Calculated properties

| crystal | space group | system | functional | remark | result | lab value |
|---|---|---|---|---|---|---|
| Ge6 Ni5 Ti5 | Pm | neutral Ti_Ni center (site 4 of 4), vs. pure elements, 32 atoms/cell | PBEsol | - | E_form -0.56 eV | - |
| Ag2 Ra1 Se4 Si1 | I222 | - | PBEsol | - | bulk modulus 37 GPa | - |
| Fe2 Ge1 Sc4 Si3 | Cm | - | MACE-MPA-0 (machine-learned potential) | - | polycrystalline transverse sound velocity 3.697 km s⁻¹; θ_D from the mean sound velocity 481.9 K | - |
| Ag3 Sn1 | I4/mmm | - | MS0 | - | computed energy gap 0.00 eV | Ag3 Sn1 (Pmmn): band gap = 0 eV (a metal, no gap) |
| Ca4 Ge1 S2 Te3 | P1 | - | HSE06 | - | E_form -1.56 eV/atom | - |
| NaSrBi | P-62m | - | sX-LDA | - | m_e* 0.05 m0 | - |
| Br2 Cl2 Cu1 In1 Tl1 | Cmcm | - | PET-OMAD-S (machine-learned potential) | doubtful: the cell and its end members may not have kept one structure | excess enthalpy over a mechanical mixture of I4/mmm Tl2CuCl2Br2 and I4/mmm In2CuCl2Br2 -2.006 meV atom⁻¹ | - |
| MgZrNi2 | - | (010) film, about 10 Å thick (on the ordered crystal's own axes), with In for the outermost Mg | PBEsol | - | workfunction 4.15 eV | - |
| Co2 La4 Mg3 | P2/m | - | r2SCAN+SOC | - | density of states within about 0.4 eV of the Fermi energy 0.874 states/eV per atom | - |
| Au4 Pd2 Sr1 | I4/mmm | neutral V_Sr center, vs. pure elements, 28 atoms/cell | HSE06 | doubtful: it includes the strain energy of another functional's geometry | E_form 3.73 eV | - |
| Ag2 Al4 Cu1 | R3m | In_Al center (next to 3 Ag, 6 Al and 3 Cu), 1 out of 16 | MACE-MPA-0 (machine-learned potential) | - | substitution energy E_sub 0.52 eV | - |
| Ca6 Ir1 Sr2 | Fm-3m | Zr_Ca center, 1 out of 24 | PET-OMAD-S (machine-learned potential) | - | substitution energy E_sub 1.19 eV | - |
| Ir2PdGa3 | P4/mmm | - | PBEsol | - | density of states within about 0.2 eV of the Fermi energy 0.245 states/eV per atom; polycrystalline shear modulus in the Voigt-Reuss-Hill approximation 60.99 GPa; E_VRH 166.7 GPa; elastic stiffness constant C11 356.5 GPa; elastic stiffness constant C12 106.4 GPa; elastic stiffness constant C13 177.5 GPa | - |
| TiMo3Ge7Si | Pm | neutral Ti-on-Mo antisite (site 3 of 3), 24-atom cell, from the pure elements | vdW-DF-cx | doubtful: it includes the strain energy of another functional's geometry | E_form -0.31 eV | - |
| Cu1 Mg3 Rh1 Y3 Zn1 | P3 | - | BEEF-vdW | - | density of states within about 0.4 eV of the Fermi energy 0.786 states/eV per atom | - |
| Cd2 Pb2 S3 Te1(0 1 0) | Cm | d_slab = 4.1 Å | r2SCAN | - | average nearest-neighbor distance 2.548 angstrom; separation of the film's two opposite outermost atomic planes 3.412 angstrom; closest atom–atom distance 2.451 angstrom | - |
| Al3 Ga1 In1 Sb5 | R3m | - | SCAN+rVV10 | - | computed minimum vertical band gap 0.180 eV | - |
| LaScC | Pmmn | Ba substituting for La, 1 in 12 | AM05 | doubtful: it includes the strain energy of another functional's geometry | substitution energy E_sub 0.65 eV | - |
| Ga2 In3 P1 Sb4 | R3m | - | HSE06 | - | density of states within about 0.4 eV of the Fermi energy 0.054 states/eV per atom | - |
| RuPdSi4 | R-3m | neutral N interstitial, 24-atom cell | r2SCAN | - | density of states within about 0.4 eV of the Fermi energy 0.265 states/eV per atom | - |
| Al2 As3 Ga1 In3 Sb3 | P31m | - | SevenNet-l3i5 (machine-learned potential) | - | polycrystalline shear modulus in the Voigt-Reuss-Hill approximation 19.72 GPa; E_VRH 51.93 GPa; largest normal-mode wavenumber at the simulation cell's Brillouin-zone center 311.4 1/cm; excess enthalpy over a mechanical mixture of P3m1 InGaAsSb and P3m1 InAlAsSb -0.067 meV atom⁻¹; ν_H 0.317; Vickers hardness predicted by an empirical model 2.977 GPa | - |
| fluorite-type PtSn2 | - | Ni_Pt center, 1 out of 8 | PBEsol | - | density of states within about 0.4 eV of the Fermi energy 0.372 states/eV per atom | - |
| Co2 Ga2 Sr1 | I4/mmm | neutral V_Co center, calculated in a cell of 25 atoms | HSE06 | - | density of states within about 0.4 eV of the Fermi energy 0.375 states/eV per atom | - |
| Ag9 Mg2 Sr1 | R-3m | neutral V_Mg center, vs. pure elements, 48 atoms/cell | PET-MAD-S 1.6 (machine-learned potential) | - | E_form 1.49 eV | - |
| Al4 Mo1 Ru5 | P4/mmm | Cd_Al center (8-fold site), 1 out of 16 | r2SCAN | - | density of states within about 0.4 eV of the Fermi energy 0.697 states/eV per atom | - |
| ZrTiSn2Se8 | P3m1 | - | r2SCAN+rVV10 | - | computed widest gap in the density of states around E_F 0.349 eV; computed E_LUMO − E_HOMO 0.349 eV | - |
| Ag1 Cd2 Ga1 Se4(1 0 0) | I-42m | d_slab = 15.0 Å | r2SCAN+rVV10 | - | ionization potential (IP) 6.15 eV | - |
| Ti2NiPtAl10 | I4/mmm | - | HSE06 | - | E_form -0.53 eV/atom | - |
| Al1 Co2 Ge1 Si1 | Cm | - | r2SCAN | - | average volume per atom 12.6 Å³/atom | - |
| WGe2 (tungsten digermanide) | I4/mmm | Na_W center, 1 out of 9 | HSE06 | - | density of states within about 0.4 eV of the Fermi energy 0.166 states/eV per atom | - |
| SrMgAg5 | I-4m2 | (100) surface, 7.2 Å film | HISS | doubtful | density of states within about 0.2 eV of the Fermi energy 0.303 states/eV per atom | - |
| S8 Ta1 V4 | C2/m | - | AM05 | - | density of states within about 0.4 eV of the Fermi energy 0.845 states/eV per atom; spin polarisation near the Fermi level 15.65 %; maximum site-projected spin moment 1.159 μ_B | - |